Calculated properties

* fluorinated m-HfO2(-111) slab with 18.3 F atoms per nm² of surface, Si atom (bonded to 3 H and Si; 1.5 Å above the adsorbate-free surface's top heavy atom) of intact adsorbed Si2H6, coverage 0.76 per nm²: PBEsol ΔSCF on r²SCAN+rVV10 geometries (remark: its lab check passed, but had no case like this; the surface is metastable, as it has a lower form) Si 2p3/2 core ionization energy (relative to the vacuum level of the surface with no adsorbate, calibrated using one experimental peak) 106.58 eV
* β-Si3N4(0001) with 6.0 F and 6.0 NH per nm², surface Si atom (bonded to 3 N, and to C of the adsorbate; 1.2 Å below the adsorbate-free surface's top heavy atom) beside reacted AlEt3 (split into C4H10AlF (with F from the slab, on F) and C2H5 (on Si)), coverage 0.67 per nm²: PBEsol ΔSCF on r²SCAN+rVV10 geometries (remark: its lab check passed, but had no case like this; other products may be lower) Si 2p3/2 core ionization energy (relative to the vacuum level of the surface with no adsorbate, calibrated using one experimental peak) 106.29 eV, XPS chemical shift of Si 2p3/2 from the substrate component -0.34 eV